Computed values

NiOPdSe (space group Cm, No. 8) | LDA | mean distance d_avg of the 3 nearest atoms from the Ni site: 1.992 angstrom